DFT results

Q: What does DFT-r2SCAN give for Fe7Zn in P4/mmm, no. 123?
A: The formation energy per atom is 0.01 eV/atom.

Task: estimate the r²SCAN+rVV10 result for TlMgPO4·6H2O in Pmn21.
Answer: magnetic moment 0.00 Bohr magnetons per atom

Task: estimate the PBEsol+DMFT at 600 K with a fixed double counting, paramagnetic result for orthorhombic Fe3B in Pnma.
Answer: PM-state E_gap (DMFT) 0.0 eV, DMFT mass renormalization 2.97, DMFT electronic specific heat coefficient per formula unit 67.6 mJ/(mol K²), max. local √⟨m_z²⟩ (DMFT) 2.27 μB and max. long-lived local moment mz (DMFT, PM phase) 1.61 μB

Q: What does HSE06, with r²SCAN's spin-orbit correction give for GeAs2S6 in R3, no. 146?
A: The computed band-gap energy (Eg) in the PV cell is 1.44 eV.